DFT results

Task: estimate the SOGGA11 result for a neutral Vac_O center (4-fold site) in barium titanium oxide (BaTi4O6) (P4/mmm) (33-atom cell, from the pure elements) (remark: doubtful: it includes the strain energy of another functional's geometry).
Answer: formation enthalpy 5.77 eV

Task: estimate the r2SCAN result for a neutral Al_Ga center (next to 4 N) in Ga2Al4N5As (Cm) (24-atom cell, from the pure elements).
Answer: formation enthalpy -1.77 eV

Q: What does rev-vdW-DF2 give for a neutral Vac_Zn center (site 2 of 6) in ordered ZnSe0.125Te0.875 (Cm) (32-atom cell, from the pure elements) (remark: doubtful: it includes the strain energy of another functional's geometry)?
A: The formation enthalpy is 1.83 eV.

Task: estimate the HSE06 result for a neutral In_Y center in YCoIn5 intermetallic (P4/mmm) (28-atom cell, from the pure elements) (remark: doubtful: it includes the strain energy of another functional's geometry).
Answer: formation enthalpy 3.40 eV

Q: What does LDA give for a neutral Se_i center in ordered Hg0.5Zn0.5Se0.75Te0.25 (P-4m2) (32-atom cell, from the pure elements) (remark: doubtful: it includes the strain energy of another functional's geometry)?
A: The formation enthalpy is 1.16 eV.

Q: What does r2SCAN+D3(BJ) give for a neutral Te_Se center (site 6 of 7) in Pt3ZrTeSe7 (P3m1) (36-atom cell, from the pure elements)?
A: The formation enthalpy is 0.84 eV.

Task: estimate the HSE06+D3(BJ) result for a neutral W vacancy (next to 6 S) in WSTe (P-6m2) (24-atom cell, from the pure elements) (remark: doubtful: it includes the strain energy of another functional's geometry).
Answer: formation enthalpy 6.43 eV

Task: estimate the HSE06 result for a neutral Si_i center in Ge10SiC (Cm) (36-atom cell, from the pure elements) (remark: doubtful: it includes the strain energy of another functional's geometry).
Answer: formation enthalpy 0.72 eV

Q: What does rVV10 give for a neutral Pt_Se center (site 3 of 5) in ordered PtS0.25Se1.25Te0.5 (P1) (24-atom cell, from the pure elements)?
A: The formation enthalpy is 0.92 eV.

Task: estimate the vdW-DF2 result for a neutral Ni_Al center (next to 6 Al, 4 Cu and 4 Ni) in CoNi2CuAl4 intermetallic (P4mm) (32-atom cell, from the pure elements) (remark: doubtful: it includes the strain energy of another functional's geometry).
Answer: formation enthalpy 0.28 eV

Q: What does PET-OMAD-S (machine-learned potential) give for a neutral Vac_N center (next to 2 Mo and 3 Ta) in tantalum molybdenum nitride (Ta2MoN3) (Pmc2_1) (24-atom cell, from the pure elements)?
A: The formation enthalpy is 2.04 eV.

Q: What does PET-OMAD-S (machine-learned potential) give for a neutral Vac_Y center in yttrium iridium rhodium germanide (Y2IrRh3Ge4) (P-4m2) (30-atom cell, from the pure elements)?
A: The formation enthalpy is 3.76 eV.